Simulation summary

Compound; Symmetry; Method; Result
CeW2Si2C; P4/mmm, No. 123; r²SCAN; density of states at the Fermi energy including spin-orbit interaction 0.45 per eV per atom
Sc2RhIrAl4; Amm2, No. 38; r²SCAN; "density of states at the Fermi energy including spin-orbit interaction 0.57 per eV per atom; E_coh with spin-orbit coupling 5.14 eV per atom"
Pd2Pt6Ga; P4_2/mnm, No. 136; r²SCAN; density of states at the Fermi energy including spin-orbit interaction 0.99 per eV per atom
Sc6ZrSn; P4/mmm, No. 123; r²SCAN; density of states at the Fermi energy including spin-orbit interaction 0.88 per eV per atom
CrPd6Te2; I4mm, No. 107; r²SCAN; density of states at the Fermi energy including spin-orbit interaction 0.76 per eV per atom
Y3Sc4Ir4; Immm, No. 71; r²SCAN; "density of states at the Fermi energy including spin-orbit interaction 0.55 per eV per atom; E_coh with spin-orbit coupling 5.70 eV per atom"
La14MgSn; P4/mmm, No. 123; r²SCAN; density of states at the Fermi energy including spin-orbit interaction 1.03 per eV per atom
RaAgAmS3; C2/m; r2SCAN+rVV10; density of states at the Fermi energy including spin-orbit interaction 0.43 per eV per atom
La4RuTe3; P2/c, No. 13; r2SCAN+rVV10; density of states at the Fermi energy including spin-orbit interaction 0.27 per eV per atom
Fe5Ir; P4/mmm; r²SCAN; "density of states at the Fermi energy including spin-orbit interaction 0.50 per eV per atom; E_coh with spin-orbit coupling 5.00 eV per atom"
HfFeIrSn; F-43m, No. 216; r²SCAN; density of states at the Fermi energy including spin-orbit interaction 0.38 per eV per atom
Fr2CrAs2; Ibam, No. 72; r2SCAN+rVV10; density of states at the Fermi energy including spin-orbit interaction 0.67 per eV per atom
Hf2MoAl; P4/mmm, No. 123; r²SCAN; density of states at the Fermi energy including spin-orbit interaction 0.52 per eV per atom
CrPt4Cu3; I4/mmm; r²SCAN; "density of states at the Fermi energy including spin-orbit interaction 0.58 per eV per atom; E_coh with spin-orbit coupling 4.71 eV per atom"
Y4RhTe2S; P2/m; r2SCAN+rVV10; density of states at the Fermi energy including spin-orbit interaction 0.55 per eV per atom
IrI2F2; Cmmm, No. 65; r2SCAN+rVV10; density of states at the Fermi energy including spin-orbit interaction 0.29 per eV per atom